compound, space group, system, theory, remark, highest zone-center phonon frequency [cm-1]
AlBN2, R3m, -1% biaxial strain in the (0001) plane, r2SCAN, without LO-TO splitting, 1028
AlCuAg, "Imm2, orthorhombic", -, MACE-MPA-0 (machine-learned potential), without LO-TO splitting, 230
Fe4GaS8, F-43m, -, PET-OMat-S (machine-learned potential), not the ground state; without LO-TO splitting, 389
Pb₂SSe, "P4/nmm, tetragonal", -, rVV10, without LO-TO splitting, 177